Relaxed structures from a DFT study of Te on As's site at the As core of the Lomer edge dislocation in GaAs (F-43m)

They can include metastable forms and reference structures, such as a clean host or a free molecule. Learned potentials proposed many of the starting structures, and made any amorphous part.

The defect in the dipole's cell (As279Ga280Te, charge +1), relaxed in r2SCAN:
560
Lattice="19.9079 -20.1493 -2.0116 19.9108 20.1493 1.9971 0 0 16.0337" pbc="T T T"
Ga 19.962 -18.005 -0.011
As 22.05 -16.567 -0.009
As 18.081 -16.515 -0.009
Ga 20.44 -12.251 -0.008
Ga 24.431 -12.286 -0.01
Ga 16.546 -12.138 -0.007
Ga 12.629 -11.972 -0.011
As 26.511 -10.885 -0.011
As 18.533 -10.754 -0.006
As 22.453 -10.814 -0.009
As 10.613 -10.672 -0.005
As 14.638 -10.678 -0.006
Ga 8.635 -6.674 -0.003
Ga 12.598 -6.673 -0.005
Ga 16.496 -6.565 -0.006
Ga 20.364 -6.476 -0.008
Ga 24.371 -6.473 -0.011
Ga 28.464 -6.382 -0.011
Ga 32.587 -6.385 -0.012
As 10.616 -5.361 -0.004
As 6.73 -5.224 -0.003
As 14.503 -5.225 -0.005
As 18.353 -5.038 -0.008
As 22.315 -5.028 -0.009
As 26.351 -4.979 -0.013
As 34.706 -4.991 -0.023
As 30.527 -4.856 -0.014
Ga 9.401 -1.239 -0.005
Ga 11.834 -1.24 -0.004
Ga 5.561 -0.823 -0.002
Ga 15.674 -0.823 -0.007
Ga 1.553 -0.745 -0.001
Ga 19.684 -0.744 -0.008
Ga 23.715 -0.7 -0.011
Ga 37.345 -0.705 -0.018
Ga 27.795 -0.625 -0.014
Ga 33.274 -0.626 -0.015
Ga 32.273 2.776 1.814
Ga 28.744 2.708 1.941
As 19.578 -19.404 1.997
Ga 18.295 -15.097 1.997
Ga 22.261 -15.144 1.996
As 20.33 -13.675 1.996
As 24.347 -13.739 1.995
As 16.48 -13.52 1.998
Ga 18.53 -9.36 1.997
Ga 22.452 -9.369 1.995
Ga 26.497 -9.397 1.994
Ga 10.616 -9.329 2
Ga 14.626 -9.331 1.998
As 8.607 -8.016 2.001
As 12.624 -8.016 1.999
As 16.577 -7.934 1.998
As 20.47 -7.9 1.996
As 24.461 -7.931 1.994
As 28.51 -7.879 1.992
Ga 10.617 -4.03 2
Ga 6.85 -3.864 2.001
Ga 14.386 -3.865 1.999
Ga 18.155 -3.627 1.996
Ga 22.121 -3.598 1.995
Ga 26.204 -3.53 1.991
Ga 34.867 -3.55 1.979
Ga 30.513 -3.378 1.997
As 8.794 -2.512 2
As 12.441 -2.514 2
As 5.128 -2.214 2.003
As 16.108 -2.214 1.997
As 20.043 -2.149 1.996
As 24.05 -2.116 1.995
As 32.862 -2.054 1.972
As 37.012 -2.123 1.987
As 28.209 -2.03 1.988
Ga 8.187 1.909 2.001
Ga 13.047 1.908 1.998
Ga 4.061 2.096 2.003
Ga 17.172 2.096 1.996
Ga 21.178 2.146 1.994
Ga 25.106 2.212 1.986
Ga 35.941 2.197 1.971
As 10.616 3.106 2
As 6.244 3.467 2.002
As 14.988 3.466 1.998
As 19.089 3.584 1.997
As 23.052 3.641 1.995
As 34.316 3.947 1.985
As 26.731 3.959 1.981
As 30.491 4.289 1.988
Ga 8.6 7.716 2.001
Ga 12.633 7.715 1.999
Ga 16.71 7.863 1.998
Ga 20.701 7.899 1.996
Ga 24.591 8.014 1.994
Ga 28.508 8.176 1.993
As 10.617 9.242 2
As 14.63 9.263 1.998
As 18.688 9.334 1.998
As 22.606 9.398 1.995
As 26.5 9.473 1.995
Ga 24.648 13.586 1.995
Ga 16.779 13.669 1.995
Ga 20.782 13.671 1.997
As 18.832 15.118 1.996
As 22.791 15.111 1.996
Ga 19.962 -18.005 4.005
As 22.05 -16.567 4.001
As 18.081 -16.515 4.002
Ga 20.44 -12.251 4.001
Ga 24.431 -12.286 3.999
Ga 16.546 -12.139 4.003
Ga 12.629 -11.972 4.009
As 26.511 -10.886 3.998
As 18.533 -10.754 4.001
As 22.453 -10.814 3.999
As 10.613 -10.672 4.005
As 14.638 -10.678 4.003
Ga 8.635 -6.674 4.005
Ga 12.598 -6.674 4.003
Ga 16.496 -6.565 4.002
Ga 20.364 -6.477 4
Ga 24.371 -6.473 3.999
Ga 28.461 -6.387 3.998
Ga 32.592 -6.388 3.997
As 10.616 -5.362 4.004
As 6.73 -5.224 4.005
As 14.503 -5.225 4.003
As 18.352 -5.038 4.001
As 22.314 -5.028 4
As 26.351 -4.979 3.998
As 34.706 -4.985 3.996
As 30.527 -4.866 3.997
Ga 9.402 -1.24 4.004
Ga 11.835 -1.241 4.005
Ga 5.564 -0.824 4.007
Ga 15.673 -0.824 4.002
Ga 33.45 -0.78 3.997
Ga 1.562 -0.747 4.008
Ga 19.679 -0.746 4.001
Ga 23.7 -0.702 3.999
Ga 27.743 -0.667 3.998
Ga 37.375 -0.716 3.995
As 7.756 0.529 4.006
As 13.479 0.529 4.003
As 3.688 0.694 4.008
As 17.548 0.694 4.001
As 21.571 0.747 4
As 25.592 0.831 4
As 35.481 0.813 3.994
Te 31.735 1.288 3.994
As 29.052 1.39 3.996
Ga 10.616 4.631 4.004
Ga 6.404 4.908 4.006
Ga 14.828 4.907 4.003
Ga 18.879 5.007 4.001
Ga 22.842 5.056 4.001
Ga 26.668 5.317 3.998
Ga 34.369 5.32 3.996
Ga 30.527 5.59 3.997
As 8.582 6.213 4.005
As 12.65 6.212 4.004
As 16.792 6.411 4.002
As 20.808 6.477 4.001
As 24.654 6.637 3.999
As 28.512 6.838 3.998
As 32.534 6.844 3.996
Ga 10.617 10.743 4.004
Ga 14.646 10.75 4.003
Ga 18.692 10.778 4.002
Ga 22.613 10.791 4
Ga 26.515 10.819 3.999
As 16.683 12.215 4.002
As 20.673 12.249 4.001
As 24.564 12.218 3.999
As 12.633 12.27 4.003
Ga 19.032 16.546 4.001
Ga 22.993 16.522 4
As 21.106 18 4
As 19.565 -19.406 6.007
Ga 18.297 -15.095 6.008
Ga 22.262 -15.143 6.005
As 20.332 -13.674 6.005
As 24.349 -13.738 6.004
As 16.486 -13.512 6.011
Ga 18.53 -9.36 6.006
Ga 22.452 -9.369 6.003
Ga 26.497 -9.397 6.003
Ga 10.615 -9.328 6.009
Ga 14.626 -9.331 6.007
As 8.607 -8.016 6.01
As 12.624 -8.016 6.007
As 16.578 -7.934 6.007
As 20.47 -7.9 6.004
As 24.462 -7.931 6.003
As 28.51 -7.879 6.003
Ga 10.617 -4.029 6.008
Ga 6.85 -3.865 6.009
Ga 14.386 -3.865 6.008
Ga 18.155 -3.627 6.005
Ga 22.122 -3.597 6.003
Ga 34.867 -3.55 6.014
Ga 26.205 -3.531 6.005
Ga 30.513 -3.378 5.998
As 8.794 -2.512 6.008
As 12.441 -2.514 6.009
As 5.128 -2.214 6.011
As 16.108 -2.214 6.006
As 20.043 -2.149 6.005
As 24.05 -2.116 6.004
As 32.862 -2.055 6.021
As 37.012 -2.123 6.002
As 28.209 -2.03 6.008
Ga 8.187 1.909 6.011
Ga 13.047 1.908 6.007
Ga 4.062 2.096 6.013
Ga 17.173 2.096 6.006
Ga 21.178 2.146 6.006
Ga 25.107 2.212 6.013
Ga 35.941 2.197 6.018
As 10.616 3.106 6.009
As 6.244 3.467 6.011
As 14.989 3.466 6.007
As 19.089 3.584 6.006
As 23.052 3.641 6.007
As 34.315 3.946 6.007
As 26.732 3.958 6.016
As 30.491 4.289 6.006
Ga 8.6 7.716 6.009
Ga 12.634 7.715 6.008
Ga 16.71 7.863 6.007
Ga 20.701 7.899 6.006
Ga 24.591 8.014 6.005
Ga 28.508 8.176 6.003
As 10.617 9.241 6.009
As 14.631 9.263 6.008
As 18.688 9.334 6.007
As 22.606 9.398 6.004
As 26.5 9.473 6.002
Ga 24.649 13.585 6.003
Ga 16.778 13.67 6.007
Ga 20.782 13.671 6.005
As 18.832 15.119 6.006
As 22.792 15.111 6.005
Ga 28.745 2.706 6.053
Ga 32.272 2.774 6.175
Ga 19.959 -18.004 8.011
As 22.049 -16.567 8.009
As 18.081 -16.511 8.011
Ga 24.432 -12.285 8.008
Ga 20.441 -12.249 8.009
Ga 16.549 -12.135 8.015
Ga 12.63 -11.976 8.013
As 26.511 -10.885 8.007
As 18.535 -10.752 8.011
As 22.454 -10.813 8.008
As 10.615 -10.671 8.013
As 14.638 -10.679 8.011
Ga 8.635 -6.674 8.014
Ga 12.598 -6.673 8.011
Ga 16.496 -6.565 8.011
Ga 20.364 -6.476 8.008
Ga 24.371 -6.473 8.008
Ga 28.464 -6.382 8.006
Ga 32.587 -6.385 8.006
As 10.616 -5.361 8.012
As 6.73 -5.224 8.014
As 14.504 -5.225 8.012
As 18.353 -5.038 8.009
As 22.315 -5.027 8.008
As 26.351 -4.98 8.01
As 34.706 -4.991 8.016
As 30.527 -4.856 8.009
Ga 9.401 -1.239 8.013
Ga 11.834 -1.24 8.013
Ga 5.561 -0.823 8.016
Ga 15.674 -0.824 8.01
Ga 1.553 -0.745 8.017
Ga 19.684 -0.744 8.01
Ga 23.715 -0.7 8.01
Ga 37.345 -0.706 8.007
Ga 27.795 -0.625 8.01
Ga 33.274 -0.626 8.008
As 7.754 0.529 8.015
As 13.48 0.528 8.011
As 3.684 0.694 8.017
As 17.55 0.694 8.009
As 21.578 0.745 8.009
As 25.611 0.82 8.011
As 35.448 0.814 8.014
As 29.266 1.338 8.02
As 31.758 1.315 8.049
Ga 10.616 4.631 8.013
Ga 6.405 4.909 8.015
Ga 14.828 4.907 8.011
Ga 18.878 5.007 8.011
Ga 22.841 5.057 8.012
Ga 26.661 5.326 8.022
Ga 34.385 5.32 8.02
Ga 30.512 5.594 8.019
As 8.582 6.213 8.014
As 12.65 6.212 8.012
As 16.791 6.411 8.011
As 20.806 6.477 8.01
As 24.648 6.642 8.012
As 28.504 6.848 8.012
As 32.533 6.834 8.005
Ga 10.617 10.743 8.013
Ga 14.646 10.75 8.013
Ga 18.692 10.778 8.011
Ga 22.613 10.791 8.009
Ga 26.515 10.819 8.007
As 16.683 12.215 8.012
As 20.673 12.249 8.01
As 24.564 12.217 8.007
As 12.633 12.27 8.014
Ga 19.032 16.546 8.012
Ga 22.993 16.522 8.009
As 21.105 18 8.009
As 19.563 -19.406 10.014
Ga 18.297 -15.092 10.013
Ga 22.262 -15.142 10.013
As 20.333 -13.673 10.013
As 24.349 -13.738 10.012
As 16.479 -13.519 10.015
Ga 18.532 -9.357 10.014
Ga 22.452 -9.368 10.012
Ga 26.498 -9.396 10.011
Ga 10.617 -9.327 10.017
Ga 14.625 -9.332 10.015
As 8.607 -8.015 10.018
As 12.625 -8.015 10.016
As 16.577 -7.934 10.015
As 20.471 -7.898 10.013
As 24.462 -7.931 10.012
As 28.511 -7.876 10.011
Ga 10.617 -4.029 10.017
Ga 6.849 -3.864 10.018
Ga 14.386 -3.865 10.016
Ga 18.156 -3.626 10.014
Ga 22.123 -3.597 10.012
Ga 26.211 -3.522 10.012
Ga 34.843 -3.524 10.012
Ga 30.523 -3.359 10.01
As 8.793 -2.512 10.017
As 12.441 -2.514 10.017
As 5.126 -2.214 10.02
As 16.108 -2.214 10.014
As 20.044 -2.149 10.014
As 24.052 -2.118 10.013
As 37.003 -2.121 10.01
As 28.216 -2.024 10.011
As 32.839 -2.025 10.009
Ga 8.187 1.909 10.019
Ga 13.048 1.908 10.015
Ga 4.06 2.097 10.021
Ga 17.175 2.096 10.014
Ga 21.183 2.145 10.014
Ga 25.118 2.209 10.016
Ga 35.935 2.212 10.016
Ga 28.781 2.69 10.02
Ga 32.257 2.684 10.032
As 10.616 3.106 10.017
As 6.243 3.466 10.019
As 14.99 3.466 10.015
As 19.092 3.583 10.014
As 23.059 3.638 10.014
As 26.758 3.937 10.013
As 34.283 3.929 10.011
As 30.521 4.278 10.012
Ga 8.6 7.716 10.018
Ga 12.633 7.715 10.017
Ga 16.71 7.863 10.016
Ga 20.7 7.9 10.015
Ga 24.589 8.017 10.016
Ga 28.507 8.182 10.016
As 10.617 9.242 10.018
As 14.63 9.263 10.017
As 18.687 9.335 10.016
As 22.604 9.4 10.014
As 26.498 9.476 10.013
Ga 24.648 13.586 10.011
Ga 16.779 13.669 10.02
Ga 20.782 13.671 10.014
As 18.831 15.119 10.016
As 22.791 15.112 10.013
Ga 19.959 -18.004 12.016
As 22.049 -16.566 12.016
As 18.081 -16.511 12.016
Ga 24.432 -12.285 12.016
Ga 20.441 -12.25 12.017
Ga 16.549 -12.135 12.014
Ga 12.63 -11.975 12.019
As 26.511 -10.885 12.015
As 18.535 -10.752 12.017
As 22.454 -10.814 12.016
As 10.615 -10.671 12.02
As 14.638 -10.679 12.02
Ga 8.635 -6.674 12.022
Ga 12.598 -6.673 12.02
Ga 16.496 -6.565 12.019
Ga 20.364 -6.476 12.017
Ga 24.372 -6.471 12.015
Ga 28.466 -6.378 12.014
Ga 32.585 -6.38 12.014
As 10.616 -5.361 12.021
As 6.729 -5.224 12.022
As 14.504 -5.225 12.02
As 18.353 -5.038 12.018
As 22.315 -5.028 12.017
As 26.352 -4.977 12.015
As 34.7 -4.979 12.013
As 30.527 -4.852 12.014
Ga 9.401 -1.239 12.021
Ga 11.834 -1.24 12.021
Ga 5.56 -0.823 12.024
Ga 15.675 -0.823 12.019
Ga 1.551 -0.744 12.025
Ga 19.685 -0.744 12.018
Ga 23.717 -0.699 12.016
Ga 37.337 -0.7 12.011
Ga 27.805 -0.621 12.015
Ga 33.248 -0.622 12.013
As 7.753 0.529 12.023
As 13.48 0.528 12.019
As 3.683 0.694 12.025
As 17.551 0.694 12.018
As 21.579 0.744 12.017
As 25.614 0.818 12.017
As 35.44 0.816 12.011
As 29.272 1.342 12.014
As 31.761 1.331 12.013
Ga 10.617 4.631 12.021
Ga 6.405 4.909 12.023
Ga 14.829 4.907 12.02
Ga 18.88 5.007 12.018
Ga 22.844 5.055 12.017
Ga 26.671 5.314 12.015
Ga 34.374 5.31 12.012
Ga 30.522 5.585 12.014
As 8.582 6.213 12.022
As 12.65 6.212 12.021
As 16.792 6.41 12.019
As 20.809 6.476 12.018
As 24.657 6.635 12.016
As 28.511 6.84 12.015
As 32.535 6.837 12.013
Ga 10.617 10.745 12.022
Ga 14.644 10.752 12.021
Ga 18.692 10.778 12.02
Ga 22.611 10.794 12.017
Ga 26.513 10.823 12.016
As 16.682 12.214 12.023
As 24.562 12.22 12.016
As 12.632 12.272 12.022
As 20.671 12.251 12.018
Ga 19.024 16.549 12.02
Ga 22.99 16.523 12.018
As 21.101 18 12.018
As 19.565 -19.406 14.02
Ga 18.297 -15.095 14.019
Ga 22.262 -15.143 14.02
As 20.332 -13.674 14.021
As 24.348 -13.738 14.02
As 16.487 -13.512 14.019
Ga 18.53 -9.36 14.023
Ga 22.452 -9.369 14.02
Ga 26.498 -9.396 14.019
Ga 10.615 -9.328 14.024
Ga 14.626 -9.331 14.023
As 8.606 -8.016 14.026
As 12.624 -8.016 14.024
As 16.578 -7.934 14.023
As 20.47 -7.9 14.022
As 24.461 -7.931 14.019
As 28.511 -7.876 14.018
Ga 10.617 -4.029 14.025
Ga 6.849 -3.864 14.026
Ga 14.386 -3.865 14.025
Ga 18.156 -3.626 14.022
Ga 22.123 -3.597 14.021
Ga 26.211 -3.522 14.018
Ga 34.843 -3.524 14.015
Ga 30.523 -3.359 14.018
As 8.793 -2.512 14.025
As 12.441 -2.514 14.026
As 5.126 -2.214 14.028
As 16.108 -2.214 14.023
As 20.044 -2.149 14.022
As 24.052 -2.118 14.02
As 37.003 -2.121 14.014
As 28.215 -2.024 14.018
As 32.839 -2.025 14.018
Ga 8.187 1.908 14.027
Ga 13.047 1.908 14.023
Ga 4.06 2.097 14.028
Ga 17.174 2.096 14.022
Ga 21.183 2.145 14.02
Ga 25.117 2.209 14.018
Ga 35.935 2.212 14.006
Ga 28.781 2.69 14.009
Ga 32.257 2.684 13.994
As 10.616 3.106 14.025
As 6.243 3.466 14.027
As 14.989 3.466 14.024
As 19.092 3.583 14.022
As 23.059 3.638 14.021
As 26.758 3.937 14.016
As 34.283 3.929 14.014
As 30.521 4.278 14.015
Ga 8.6 7.716 14.026
Ga 12.633 7.715 14.025
Ga 16.709 7.863 14.023
Ga 20.701 7.899 14.021
Ga 24.589 8.017 14.015
Ga 28.506 8.182 14.013
As 10.617 9.242 14.025
As 14.63 9.263 14.024
As 18.688 9.333 14.023
As 22.604 9.4 14.019
As 26.498 9.476 14.018
Ga 24.647 13.587 14.021
Ga 16.773 13.676 14.024
Ga 20.78 13.672 14.023
As 18.829 15.12 14.023
As 22.79 15.112 14.022
As 7.754 0.529 16.031
As 13.48 0.529 16.028
As 3.684 0.694 16.033
As 17.55 0.694 16.026
As 21.578 0.745 16.025
As 25.61 0.82 16.023
As 35.447 0.814 16.008
As 29.265 1.339 16.009
As 31.757 1.315 15.976
Ga 10.616 4.631 16.029
Ga 6.405 4.909 16.031
Ga 14.828 4.907 16.027
Ga 18.878 5.007 16.026
Ga 22.841 5.057 16.023
Ga 26.66 5.326 16.008
Ga 34.385 5.321 16.005
Ga 30.512 5.594 16.008
As 8.582 6.213 16.03
As 12.65 6.212 16.029
As 16.791 6.41 16.027
As 20.806 6.477 16.026
As 24.648 6.642 16.019
As 28.504 6.848 16.017
As 32.533 6.834 16.021
Ga 10.617 10.745 16.029
Ga 14.645 10.752 16.028
Ga 18.692 10.777 16.026
Ga 22.612 10.791 16.024
Ga 26.515 10.819 16.024
As 16.683 12.213 16.025
As 20.672 12.249 16.026
As 24.564 12.217 16.024
As 12.632 12.272 16.028
Ga 19.024 16.549 16.027
Ga 22.99 16.523 16.026
As 21.101 18 16.026
